{"formula": "CGe₃Si₃Sn", "sg": "Pmm2, No. 25", "xc": "DFT (PBE)", "volume [Å³/atom]": 20.0}
{"formula": "Ge₃LaV", "sg": "P6₃/mmc, No. 194", "xc": "DFT (PBE)", "volume [Å³/atom]": 19.5}